formula; space group; case; functional; lowest optical phonon at the zone centre (negative if imaginary) [cm⁻¹]
trigonal Sn2BaTe3; P-3m1, #164; -; AM05; 42.85
NaSbSe2; R-3m; +1.5% biaxial strain in the (11-20) plane, other dimensions held; Hartree-Fock; -155.9
orthorhombic Si2CN4; Aea2, #41; [100] axis strained uniaxially by -2.4%; GFN1-xTB (tight binding); 116.1
NbOCl2Br; C2/m; -; PET-OMat-S+D3(BJ) (machine-learned potential); -121.3